DFT results

| formula | symmetry | functional | elastic constant C44 [GPa] | ν_VRH |
|---|---|---|---|---|
| RhAgRb2Cl6 | P-3m1 | PET-OMat-S+D3(BJ) (machine-learned potential) | 0.46 | 0.370 |